Simulation summary

orthorhombic Bi<sub>2</sub>SiO<sub>5</sub> (Cmc2<sub>1</sub>) by HSE06 -> theoretical bandgap 4.07 eV
orthorhombic Hf2 Ir1 O8 Ti1 (Cmm2), (100) face, 10.0 Å thick layer by HSE06 -> theoretical bandgap 0.00 eV
BaAu2Si (I41/amd) by WC -> theoretical bandgap 0.00 eV
orthorhombic Cl3 Cs1 K2 (Immm), (010) face, 6.6 Å thick layer by optPBE-vdW -> theoretical bandgap 4.37 eV